With r²SCAN, we obtain for the (021) surface plane of Y2Cu3Ga5 (space group No. 72) a surface energy of 1.39 J/m2. Calculations on CaHg2Te3 (space group No. 9) with r2SCAN+rVV10 yield a formation energy of -0.60 eV/atom. Calculations on pyroxene-type BiGaO3 with DD-r2SCANH with spin-orbit coupling yield an excess of the least direct gap over the band gap by DD-r2SCANH of 0.05 eV. Calculations on CsSrFe4As4 (space group P4/mmm) with r2SCAN, for its lowest face yield a surface energy of 0.28 J/m² and a work function of 0.76 eV. With r²SCAN, we obtain for β-Ca2SiO4 (space group P21/c) a hole self-trapping energy of 1.17 eV, a depth of the self-trapped hole's level of 2.79 eV and a depth of the level of a hole self-trapped on O of 2.79 eV. Calculations on rock-salt ZrN (space group Fm-3m) with r²SCAN yield a surface energy of the lowest termination of the easiest face of 1.55 J/m² and a work function of the lowest termination of the easiest face of 2.09 eV. With r²SCAN, we obtain for ZnInAsSe (space group No. 160) a net magnetic moment of 0.00 μB/atom. Calculations on Sr5Pt2Zn5 (space group C2/m) with r²SCAN yield a density of 5.86 g/cm³, an energy above competing phases of 42 meV/atom, a cohesive energy of 2.78 eV/atom and a states at Fermi level of 0.58 per eV per atom. Calculations on Rh4Ga3Si (space group R3) with r2SCAN, from the Fermi surface yield a mean plasma frequency of 3.83 eV. With r²SCAN, we obtain for Mn6FeSnN2 (space group No. 225) a bulk modulus of 130 GPa. Calculations on the (301) surface plane of Zr4PtAl (space group No. 97) with r²SCAN yield a surface energy of 1.92 J/m2. With r2SCAN+DMFT at 600 K with a fixed double counting, paramagnetic, we obtain for NbMn2 (space group No. 194) (double counting: fixed, kelvin: 600) a paramagnet's gap by DMFT of 0.0 eV.